Calculated properties

[optB88-vdW//r²SCAN+rVV10] Ru (0001), bare, reaction BuCN → C5H8N* + H* (by C-H scission; BuCN = pentanenitrile), 1.01 nm² cell (remark: not checked against measurements): energy change of reaction from isolated reactants to adsorbed products = -1.71 eV
[optB88-vdW//r²SCAN+rVV10] Mo (110), bare, reaction MoOCl4 → MoOCl4* (between the inhibitors) at a full inhibitor layer of butanal (bound by butanal → C4H7O* + ½ H2; 5.9 per nm²), less one molecule per cell,, 1.54 nm² cell (remark: not checked against measurements; other bonds change too): energy change of reaction from isolated reactants to adsorbed products = -1.89 eV